Calculated properties

| Formula | Space group | Case | Method | Remark | Result |
|---|---|---|---|---|---|
| LaCuOSe | P4/nmm | - | PET-OMAD-S+D3(BJ) (machine-learned potential) | doubtful: it relaxed to a cell whose proportions differ from the given one's by over 8%; without LO-TO splitting | top zone-centre optical mode 383 cm^-1 |
| ordered Sn<sub>0.125</sub>Si<sub>0.375</sub>Ge<sub>0.5</sub> | #156 | +3.6% equibiaxial strain in (0001), other strain components zero | MACE-MPA-0 (machine-learned potential) | - | E<sub>strained</sub> − E<sub>unstrained</sub> 27.11 meV atom⁻¹; direction-averaged in-plane stress σ<sub>ip</sub> (positive for tension) 4.679 GPa |
| SnPb<sub>3</sub>F<sub>10</sub> | #47 | - | DFT-LDA | doubtful: it includes the strain energy of another functional's geometry | enthalpy of formation -2.46 eV atom⁻¹ |
| LaAu | Cmcm | +0.5% biaxial strain in the (001) plane | MS2 | - | DOS near E<sub>F</sub> (about ±0.2 eV) 0.728 states/eV per atom; average Fermi velocity 4.430 10⁵ m/s |
| HfTiNb2O8 | C222 | - | vdW-DF-cx | doubtful: it includes the strain energy of another functional's geometry | enthalpy of formation -3.04 eV atom⁻¹ |
| ordered GeS<sub>0.5</sub>Te<sub>0.5</sub> | #6 | (100) plane strained biaxially by -0.8% | GGA-PBE | - | cell volume per atom 25.9 Å³/atom |
| AlHf2VO8 | I-4 | +2.4% biaxial strain in the (001) plane | GGA-PBE | - | lattice parameter a 5.027 Å; unit-cell edge length c 10.28 Å; ρ<sub>calc</sub> 7.196 g/cm³; mean NN distance 1.871 Å; min. V–1NN distance 1.763 Å; longest V bond length in the first coordination shell 1.763 Å |
| ordered Sc<sub>0.5</sub>Al<sub>0.5</sub>YN<sub>2</sub> | #99 | - | MACE-MPA-0 (machine-learned potential) | without LO-TO splitting | top zone-centre optical mode 735 cm^-1 |
| Ta3TiB4 | Pm-3m | - | GGA-PBE | - | cell volume per atom 12.0 Å³/atom |
| Al<sub>3</sub>Zr<sub>4</sub>C<sub>6</sub> | #194 | uniaxial strain ∥ [0001]: -1.5% | GGA-PBEsol | - | DOS near E<sub>F</sub> (about ±0.4 eV) 0.095 states/eV per atom; E<sub>strained</sub> − E<sub>unstrained</sub> 3.087 meV atom⁻¹; σ (uniaxial, tension positive) -5.261 GPa |
| AlPt<sub>2</sub>Ti<sub>2</sub>P | #160 | - | PET-OMat-S (machine-learned potential) | - | cell volume per atom 17.5 Å³/atom |
| In<sub>2</sub>S<sub>2</sub>Se | #9 | (001) plane strained biaxially by -4.5% | r2SCAN+D3(BJ) | - | theoretical energy gap 0.74 eV |